Simulation summary

With RPBE//rev-vdW-DF2, we obtain for the reaction C2* → 2 C* on Si-terminated MnP-type RhSi(011) (axes b < a < c) (remark: the surface itself rearranges) an activation energy (Ea) relative to the adsorbed reactant state of 2.70 eV.